First-principles data

According to optB86b-vdW, trigonal CNNbTa (space group P3m1) (under biaxial strain of -3.6% in the (10-10) plane) has a volume of 13.3 Å³/atom.